{"formula": "ordered Mg1.5Zn0.5Ni", "sg": "Fd-3m, no. 227", "xc": "r2SCAN meta-GGA", "ΔEf [eV per atom]": -0.19}
{"formula": "AuBi2Rh2", "sg": "P4/mbm, no. 127", "xc": "r2SCAN meta-GGA", "unscreened intraband plasma energy [eV]": 3.19, "smallest principal Drude plasma energy ħω_p [eV]": 2.47, "lowest plasmon frequency [eV]": 10.78, "solar absorptance at zero transmittance [%]": 40, "luminous transmittance of a 10 nm thick film [%]": 23, "width of the hyperbolic region [eV]": 0.00}
{"formula": "CaLa3Pd4", "sg": "Im-3m, no. 229", "xc": "r2SCAN meta-GGA", "bulk modulus B [GPa]": 72}
{"formula": "NpBrCl2", "sg": "Cc", "case": "237Np Mössbauer spectrum", "xc": "r2SCAN meta-GGA", "δ(Np) relative to NpAl2 [mm/s]": 30}
{"formula": "As2AuCa2Cu", "sg": "P-6m2, no. 187", "xc": "r2SCAN meta-GGA", "3d-projected local density of states at the Fermi level per eV per calcium atom": 0.022, "3d-projected local density of states at the Fermi level per eV per copper atom": 0.004, "5d-projected local density of states at the Fermi level per eV per gold atom": 0.010, "4s-projected local density of states at the Fermi level per eV per arsenic atom": 0.001, "4p-projected local density of states at the Fermi level per eV per arsenic atom": 0.021}
{"formula": "CaPt2Sb2", "sg": "P21/m", "xc": "HSE06 hybrid DFT", "calculated energy gap including spin-orbit interaction [eV]": 0.00}
{"formula": "BaRhIn2", "sg": "Cmcm", "xc": "r2SCAN meta-GGA", "ΔEf [eV per atom]": -0.59}
{"formula": "Nb3CoB7", "sg": "Cmcm", "xc": "r2SCAN meta-GGA", "D(EF) [per eV per atom]": 0.37}
{"formula": "SrCu4Sb2", "sg": "R-3m", "xc": "r2SCAN meta-GGA", "Re εr at 633 nm wavelength": 10, "ε2 at 633 nm": 17}
{"formula": "C7H6N2O8", "sg": "C2, no. 5", "xc": "r²SCAN + spin-orbit coupling", "valence-band spin splitting Δv [meV]": 0.00, "spin-orbit-induced spin splitting in the conduction band [meV]": 1}
{"formula": "Cs2F6S", "sg": "P-3m1, no. 164", "xc": "r²SCAN shifted to the HSE06 gap", "direct absorption onset at α = 1 μm⁻¹ [eV]": 5.27, "calculated absorption threshold measured from the band-gap energy [eV]": 0.31, "direct absorption onset at α = 10 μm⁻¹ [eV]": 5.28, "optical absorption coefficient for vertical transitions at a wavelength of 589 nm [per μm]": 0.00, "limiting efficiency of a 0.5-micrometre-thick solar cell based on the direct absorption spectrum [%]": 0.0}
{"formula": "ordered W0.5Mo0.5B", "sg": "Pmc21, no. 26", "xc": "r2SCAN meta-GGA", "reflectivity (450 nm) [%]": 55, "reflectivity (550 nm) [%]": 60, "reflectivity (633 nm) [%]": 64, "reflectivity (650 nm) [%]": 64}